We ran PBE+U on Mg2Gd3Ni6 [Im-3m, cubic] and found that its V/N is 17.2 Å^3/atom.